First-principles data

Formula & Symmetry & System & Method & Remark & Result \\
\hline
Ir-Ir contact between fcc (111) faces with interfacial C at 3.5 at/nm² & - & bottom layer named first, in-plane close-packed rows parallel, upper lead aligned with lower lead & LAK + Landauer transport & the same calculation in r2SCAN missed its lab check on sharp joins of pure metals; an idealized interface & AR 0.169 fΩ m²; electron reflection coefficient R (mean) 23.9 %; G/A (Landauer) 1.416 ×10¹⁵ S/m² \\
mono-F-terminated Si(111), one F per top-layer Si & - & etch step (*Si)3Si• + COF2(g) → (*Si)3SiF + COF(g) (the dangling bond taking F from COF2), lateral cell area of 1.15 nm² & HSE06-D3(BJ)//r²SCAN+rVV10 with a ωB97M-V cluster correction & not checked against measurements & adsorption energy E$_{ads}$ prior to reaction, with negative values for exothermic adsorption -0.24 eV; reaction energy from the separated reactants to the separated products -0.42 eV; ΔE$_{rxn}$ (separated reactants → adsorbed products, before desorption) -0.53 eV; energy of the desorbed gaseous product relative to its adsorbed state 0.12 eV \\
amorphous InGaZnO$_4$ cooled from the melt at 3 K/ps & - & O atom (neighbours Ga at 1.85 Å (which has 3 O), Ga at 1.93 Å (4 O), Ga at 1.94 Å (4 O); 3.0 Å from the defect) at an O vacancy (charge +1; the missing O was bonded to 1 In and 2 Ga; nearest metals Ga at 1.8 Å, Ga at 2.0 Å, In at 2.5 Å, In at 3.2 Å and Ga at 3.7 Å) & LAK on r²SCAN geometries & not checked against measurements; a learned potential made the glass; this form is never the stable one in HSE06 & isotropic ¹⁷O hyperfine constant a$_{iso}$ -41.1 MHz; ¹⁷O HFC tensor principal value of least magnitude -31.2 MHz; intermediate-magnitude ¹⁷O A-tensor principal component -31.6 MHz; largest-magnitude principal value of the ¹⁷O hyperfine tensor -60.6 MHz \\
alpha-quartz SiO2 & P3221 & As on Si's site next to interstitial O, charge 0, spin 1/2, about C1 symmetry, nucleus: As with 5 O at 1.71 to 1.78 Å, part of the defect, 1.72 Å from the atom with the most spin & HSE06 & the isotropic part lacks core polarization; in a test radical the isotropic part was over 25% off the all-electron value & ⁷⁵As hyperfine principal component A$_1$ (ordered by increasing magnitude) -144 MHz; intermediate-magnitude principal value of the ⁷⁵As hyperfine tensor -146 MHz; ⁷⁵As hyperfine principal component A$_{zz}$ (largest in magnitude) -154 MHz \\
F-43m SiGe containing 2.2×10²⁰ cm⁻³ of Sb_Ge defects (0.926% of Ge sites) & - & ordered alloy, periodically repeated neutral dopants, lattice constants fixed at the undoped r2SCAN values, no SOC & LAK on r²SCAN geometries & not checked against measurements & E$_V$(doped) − E$_V$(undoped) with the host cores aligned -0.014 eV; spectral weight retained by the valence band edge 100 %; fraction of the valence band edge state on antimony 0.6 %; energy shift of the bottom of the conduction band on doping, with the cores of the host atoms lined up -0.024 eV; Bloch character retained by the conduction band edge 99 %; Sb contribution to the conduction band minimum 1.8 % \\
Ru interstitial in hydrogenated amorphous silicon carbonitride (a-SiCN:H, 39 at.% H) & - & charge state 0, averaged over cells & r2SCAN & the glass is a bond-switching model; an electronic state is unsure; a saddle is unconfirmed & QTAIM charge of Ru at the transition state of migration -0.01 e; total magnetisation at the diffusion saddle point 0 μ_B; distance from Ru to its nearest atom at the transition state of migration 1.56 Å; strain energy of the glass at the transition state of migration 6.51 eV \\
the gas-phase dissociation (SiF3)2O → SiF3O + SiF3 & - & parent molecule: hexafluorodisiloxane & ωB97M-V//ωB97X-D3(BJ) & not checked against measurements & bond strength (BDE, 0 K) 6.44 eV \\
sinoite (disilicon dinitride oxide) & - & interstitial chromium atom ($\mathrm{Cr_{i}}$) & r2SCAN & - & shortest Cr–O separation, defect charge +2 2.10 Å; shortest Cr–N separation, defect charge -2 2.01 Å \\
molybdenum & No. 229 & interstitial molybdenum ($\mathrm{Mo_{i}}$), Mo-Mo dumbbell on the Mo site, approximately along ⟨22-1⟩ & RPBE & not checked against measurements & formation energy 7.22 eV \\
V_O in amorphous In-Ga-Zn-O (In:Ga:Zn = 3:1:2 at. ratio) & - & mean over O[1Ga+3Zn] environments & r2SCAN & a learned potential made the glass; not checked against measurements & energy offset from the mean O site, q = +2 0.21 eV \\
SiCl(CH$_3$)$_2$(N(CH$_3$)$_2$) + SiH$_3$CH$_3$ product channel of the gas-phase SiCl(CH$_3$)$_3$ + SiH$_3$N(CH$_3$)$_2$ reaction & - & - & transition-state theory with Eckart tunneling on ωB97M-V//ωB97X-D3(BJ) & not checked against measurements & log10 of the per-collision reaction probability at 100 °C in the high-pressure limit -31.5; log10 of the per-collision reaction probability at 200 °C in the high-pressure limit -26.5; log10 of the per-collision reaction probability at 300 °C in the high-pressure limit -23.1; log10 of the per-collision reaction probability at 400 °C in the high-pressure limit -20.8 \\
titanium(IV) carbide & No. 225 & B at a vacancy trap on the Ti sublattice, 4 C neighboring B, with off-lattice displacement of host C & r2SCAN & - & minimum B-C distance 1.61 Å; d(B–V_Ti) with the vacancy at the nearest ideal Ti site 0.81 Å; separation between the boron atom and the closest vacant carbon lattice site 2.7 Å \\